DFT results

compound, symmetry, system, functional, wavenumber of the lowest-lying optical phonon at the Brillouin zone centre (negative if imaginary) [cm-1]
H4SnP2F2, No. 12, "biaxial ε_∥ = -1%, (001) plane", HSE06+D3(BJ), 69.40
In4GaP4As, No. 119, at 1 GPa, GFN1-xTB (tight binding), 24.88
LaCu2Ga3, P6/mmm, -, AM05, 84.00
intermetallic TaNi, No. 129, "biaxial ε_∥ = +1.5%, (001) plane", HSE06, 143.2